According to DFT (PBEsol), a neutral Te vacancy in PbSnSeTe (R3m) (28-atom cell, from the pure elements) has a ΔEf of 1.71 eV. At the DFT-LDA level, a Ga_In⁰ center in InGaSeTe (P-6m2) (32-atom supercell, referenced to the pure elements) (remark: doubtful: it includes the strain energy of another functional's geometry) shows a ΔEf of -0.09 eV. At the DFT-LDA level, a neutral W interstitial in WMo2ReS8 (Pmm2) (24-atom cell, from the pure elements) (remark: doubtful: it includes the strain energy of another functional's geometry) shows a ΔEf of 3.31 eV. At the r2SCAN meta-GGA level, a neutral Li interstitial in Cu2InGaO4 (P-3m1) (32-atom cell, from the pure elements) (remark: doubtful: it includes the strain energy of another functional's geometry) shows a ΔEf of -0.08 eV. According to DFT (PBEsol), a V_Hf⁰ center in HfZrO₄ (P2₁/m) (24-atom supercell, referenced to the pure elements) has a ΔEf of 14.23 eV. At the MACE-MPA-0 (machine-learned potential) level, an Al_In⁰ center in In₂GaAlO₆ (P-6m2) (30-atom supercell, referenced to the pure elements) shows a ΔEf of -2.82 eV. According to PET-MAD-S 1.6 (machine-learned potential), an Al_In⁰ center in InGaAl₂O₆ (R3) (40-atom supercell, referenced to the pure elements) has a ΔEf of -3.38 eV. According to MACE-MPA-0 (machine-learned potential), a neutral Al vacancy (site 2 of 3) in Al5As4Sb (I-4m2) (30-atom cell, from the pure elements) has a ΔEf of 3.25 eV. At the DFT (PBE) level, a neutral O vacancy (3-fold site) in InScO3 (P63/mmc) (30-atom cell, from the pure elements) (remark: doubtful: it includes the strain energy of another functional's geometry) shows a ΔEf of 6.17 eV. According to r²SCAN+D3(BJ), a V_Te⁰ center (site 2 of 4) in a sheet of Bi₂Sb₂SeSTe₄ (20-atom supercell, referenced to the pure elements) (remark: doubtful: it includes the strain energy of another functional's geometry) has a ΔEf of 2.10 eV. According to DFT (PBEsol), a V_O⁰ center in hexagonal LiO (P6₃/mmc) (Li-rich limit, 32-atom supercell) has a ΔEf of -2.10 eV. At the DFT (PBEsol) level, a neutral C vacancy (site 5 of 5) in HfTa2Nb2C5 (Cm) (30-atom cell, from the pure elements) shows a ΔEf of 0.66 eV. According to PET-OMat-S (machine-learned potential), a V_Li⁰ center in inverse perovskite LiSrH₃ (Pm-3m) (40-atom supercell, referenced to the pure elements) has a ΔEf of 2.75 eV. At the DFT (PBE) level, a V_Li⁰ center in LiMnNbO₄ (P4₃22) (28-atom supercell, referenced to the pure elements) shows a ΔEf of 2.76 eV. At the r²SCAN+D3(BJ) level, an As_Ga⁰ center in GaAlNAs (P3m1) (36-atom supercell, referenced to the pure elements) (remark: doubtful: it includes the strain energy of another functional's geometry) shows a ΔEf of 1.89 eV. According to SevenNet-0 (machine-learned potential), a neutral O vacancy (3-fold site) in SnSiO4 (P-421m) (24-atom cell, from the pure elements) has a ΔEf of 4.20 eV. At the AM05 level, a V_Sn⁰ center in Li₄Au₂SiSn (R3m) (32-atom supercell, referenced to the pure elements) (remark: doubtful: it includes the strain energy of another functional's geometry) shows a ΔEf of 1.32 eV. According to DFT (PBE), a V_Ca⁰ center in SrCaGe (Pnma) (24-atom supercell, referenced to the pure elements) has a ΔEf of 2.28 eV. At the MACE-MPA-0 (machine-learned potential) level, a V_Mg⁰ center in MgSnN₂ (P3m1) (-2% biaxial (0001) strain, 36-atom supercell, elemental reference states) shows a ΔEf of 6.66 eV. According to optB88-vdW, a V_Pb⁰ center (next to 10 Pb and 2 Sb) in Pb₅Sb (R32) (Pb-rich limit, 24-atom supercell) (remark: doubtful: it includes the strain energy of another functional's geometry) has a ΔEf of 0.12 eV. At the PBE+D3 level, an In_Ga⁰ center (site 2 of 2) in In₂GaAlN₄ (P3m1) (48-atom supercell, referenced to the pure elements) (remark: doubtful: it includes the strain energy of another functional's geometry) shows a ΔEf of 1.09 eV. At the DFT (PBEsol) level, a neutral Zn vacancy in MgCd2ZnO4 (Amm2) (32-atom cell, from the pure elements) shows a ΔEf of 5.86 eV. At the MACE-MPA-0 (machine-learned potential) level, a neutral Mg vacancy (site 1 of 2) in Mg2BiSb3O12 (Cmm2) (36-atom cell, from the pure elements) shows a ΔEf of 9.18 eV. According to r2SCAN meta-GGA, a neutral Se vacancy in a sheet of Ga2SeS (36-atom cell, from the pure elements) has a ΔEf of 2.76 eV. At the DFT (PBE) level, a Si_Co⁰ center (site 2 of 2) in TiVCo₂Si₂ (Pmn2₁) (24-atom supercell, referenced to the pure elements) shows a ΔEf of 0.76 eV. At the DFT-LDA level, a Se_S⁰ center (site 2 of 3) in Zr₂S₃Se (P3m1) (24-atom supercell, referenced to the pure elements) (remark: doubtful: it includes the strain energy of another functional's geometry) shows a ΔEf of 0.52 eV. According to SevenNet-l3i5 (machine-learned potential), a neutral In-on-Cu antisite in AgCuIn4 (I422) (24-atom cell, from the pure elements) has a ΔEf of 0.25 eV. According to PET-OMAD-S (machine-learned potential), a V_Ru⁰ center in hcp Ru (36-atom supercell, referenced to the pure elements) has a ΔEf of 2.95 eV. At the PET-OMat-S (machine-learned potential) level, a Siᵢ⁰ center in SnSiGe₂ (P3m1) (36-atom supercell, referenced to the pure elements) shows a ΔEf of 2.14 eV. According to DFT (PBEsol), a V_S⁰ center in Pt₃S₂Se₄ (C2/m) (27-atom supercell, referenced to the pure elements) has a ΔEf of 1.94 eV. According to DFT (PBEsol), an Y_Sc⁰ center (site 1 of 2) in Sc₂YAlO₆ (Cm) (30-atom supercell, referenced to the pure elements) has a ΔEf of 0.48 eV. At the SevenNet-0+D3(BJ) (machine-learned potential) level, a V_N⁰ center in LiNO₃ (R-3c) (40-atom supercell, referenced to the pure elements) shows a ΔEf of 3.08 eV.